Computed values

r²SCAN+U run on monoclinic sodium magnesium titanium chloride NaMgTiCl6 (C2/c) finished: electron effective mass me* along the a direction = 5.5 m₀, effective electron mass in the b direction = 7.4 m₀
DFT (r2SCAN) run on PbCdS2 (R-3m) finished: density of states effective mass for electrons = 0.57 m₀, effective density of states for electrons at T = 300 K = 1.1e+19 per cm³, CB1–CB2 separation = 2.09 eV, hole effective mass = 0.57 m₀, valence band DOS mass = 1.7 m₀, Nv at 300 K = 5.7e+19 per cm³
r²SCAN+rVV10 run on tetragonal calcium tin antimonide CaSnSb2 (I4/mcm) finished: absorptive part of the interband relative permittivity at 3 eV = 25, absorptive part of the interband relative permittivity at 5 eV = 7.2
r²SCAN+U run on monoclinic calcium nickel fluoride CaNiF4 (C2/c) finished: stiffness coefficient c46 = -3.0 GPa